| compound | symmetry | theory | theoretical bandgap energy [eV] |
|---|---|---|---|
| MgZnCd3STe4 | #9 | HSE06 | 1.65 |